| crystal | space group | case | theory | remark | result |
|---|---|---|---|---|---|
| a-Ga-Zn-O (cation ratio Ga:Zn = 1:2) | - | O atom (neighbours Ga at 1.87 Å (which has 4 O), Ga at 1.91 Å (4 O), Ga at 2.01 Å (5 O), Zn at 2.37 Å (4 O); 2.94 Å from the defect) at an O vacancy (charge 0; the missing O was bonded to 1 Ga and 2 Zn; nearest metals Ga at 1.5 Å, Zn at 1.5 Å, Zn at 1.9 Å, Ga at 3.0 Å and Zn at 3.3 Å) | LAK on r2SCAN geometries | such values missed their lab check; a learned potential made the glass | ¹⁷O C_Q 2.34 MHz; quadrupolar asymmetry 0.54 |
| HfZrO4 | Pc | La on Zr's site next to W on Hf's site, polar orthorhombic phase, Hf and Zr in alternate (001) planes, charge -2, spin 3/2, about C1 symmetry, nucleus: O with 2 Zr at 2.01 to 2.14 Å and 1 W at 2.06 Å, 2.06 Å from the atom with the most spin | r2SCAN on HSE06 geometries | in a test radical the isotropic part was over 25% off the all-electron value | a_iso(¹⁷O) -7.37 MHz; ¹⁷O anisotropic hfi parameter (A∥ − a)/2 1.99 MHz |
| perovskite BaZrO3 with 1 Bi for Ba and 1 K for Ba in 8 formula units | - | lowest arrangement found, stress-free, space group Pm, pseudocubic axes a ≤ b ≤ c | r2SCAN+rVV10 | this method missed its lab check; the cell is polar, so this may be a frozen ferroelectric's response | wavenumber of the soft transverse optical phonon polarised along a 108 cm^-1; soft-mode frequency (E ∥ b) 207 cm^-1; frequency of the soft mode polarized along c 207 cm^-1; fraction of the a-axis ionic permittivity due to the soft mode 0.13; fraction of the b-axis ionic permittivity due to the soft mode 0.33; soft-mode dielectric strength normalised to the sum over all polar phonons (E ∥ c) 0.13 |
| hydroxylated α-cristobalite SiO2(101) (single silanols, 4.9 OH/nm²) | - | reaction O-Ti(OEt)3* + H2O → O-Ti(OH)(OEt)2* + EtOH (co-reactant's ligand exchange; following O-H* + Ti(OEt)4 → O-Ti(OEt)3* + EtOH; the grafted Ti is bonded to one O of the surface), lateral cell size 1.63 nm² | r2SCAN+rVV10 | - | E_HOMO (slab, vs. vacuum, after reaction, any gas product removed) -7.22 eV; energy of the slab's lowest unoccupied state relative to the vacuum level after reaction and removal of any gas-phase product -2.20 eV; post-step minus pre-step surface dipole moment per cell (outward positive, any released gas excluded) -0.25 e Å |
| ordered Mg0.125Zn0.875Se | F-43m | point defect Nb_{Zn}, ordered alloy, Wyckoff position 4b, coordinated by 4 Se at an average distance of 2.47 Å | HSE06 | - | 0–0 transition energy for electron capture starting from charge state +2 2.03 eV; E_rel (e⁻ capture at q = +2) 0.30 eV; avg. phonon energy (e⁻ capture at q = +2) 24 meV; Huang–Rhys factor (lower bound) for electron capture in the +2 charge state 12.2; classical barrier for nonradiative electron capture in the +2 charge state 2.55 eV; emission peak energy for radiative electron capture in charge state +2 1.74 eV |
| GeCl3F + HF → GeCl2F2 + HCl (gas-phase protonolysis) | - | - | r2SCAN-D4//ωB97X-D3(BJ) | the same calculation in ωB97M-V missed its lab check on activation energies | ΔH‡(298 K) relative to separated reactants on the singlet surface 77.8 kJ mol⁻¹ |
| bare Rh(111) | - | C atom (bonded to 3 H and S) of intact adsorbed MeSH, coverage 1.01 per nm² | r2SCAN ΔSCF on r2SCAN+rVV10 geometries | not checked against measurements; at best metastable, as a reacted form is lower | core-level C 1s binding-energy shift (relative to C bonded to 3 H and S in gaseous MeSH, after adding the adsorbate-free surface's work function) -1.47 eV; initial-state part of the C 1s shift (relative to C bonded to 3 H and S in gaseous MeSH, after adding the adsorbate-free surface's work function) 1.50 eV; final-state (screening) part of the C 1s shift (relative to C bonded to 3 H and S in gaseous MeSH, after adding the adsorbate-free surface's work function) -2.97 eV |
| luzonite Ga0.75Al0.25As | P-43m | point defect Ta_{Al}, ordered phase of the alloy | r2SCAN with HSE06 band edges | - | 0–0 transition energy for electron capture starting from charge state +1 1.01 eV; E_rel (e⁻ capture at q = +1) 0.09 eV; free-to-bound emission linewidth at room temperature (electron capture in charge state +1) 0.16 eV |
| antiparallel bilayer of H-WTe2 on SnS2 in AbC AcA stacking | - | registry given bottom first, anions in caps, strained to a shared lattice constant a | rev-vdW-DF2 | not checked against measurements; rough, as the gap is nearly or fully closed | E_VBM − E_vac (top side) -5.017 eV; E_CBM w.r.t. the vacuum above the top surface -4.924 eV |
| amorphous InGaZnO_x (In/Ga/Zn molar ratio 1/3/6) | - | Ga atom (bonded to 4 O; 3.75 Å from the defect) at an O vacancy (charge 0; the missing O was bonded to 1 Ga and 3 Zn; nearest metals Ga at 1.4 Å, Zn at 1.7 Å, Zn at 1.8 Å, Zn at 2.5 Å and Zn at 3.5 Å) | HSE06 on r2SCAN geometries | such values missed their lab check; a learned potential made the glass; the sign means little, as η is near 1 | ⁷¹Ga quadrupolar coupling constant C_Q 16.2 MHz |
| the reaction Ru(CH2CHCHCH2)(PhEt)* → Ru(PhEt)* + CH2CHCHCH2* on Ru(0001) | - | PhEt: ethylbenzene | harmonic transition-state theory on RPBE//rev-vdW-DF2 | a bond is so stretched that an adsorbate may be little more than its pieces; DFT didn't follow the whole path | log10(kf/s⁻¹) at 200 °C -0.1; log10(kf/s⁻¹) at 300 °C 2.0; log10(kf/s⁻¹) at 400 °C 3.4 |
| regular Ge-Ge bond with an added F atom near the nitrided GeO2/Ge(001) interface | - | Ge side of interface 2, d = 1.1 Å | r2SCAN | one site in one model; shallow levels aren't counted; the passivant doesn't stay bonded at the defect | stable defect charge at EF − EV = 0, with EV that of Ge 1 e; q(EF = EC), Ge -1 e |